Computed values

TiCuGaAs (P4/nmm) by r2SCAN+rVV10 => calculated band gap 0.0 eV
PtIn (C2/m) by r2SCAN => calculated band gap 0.0 eV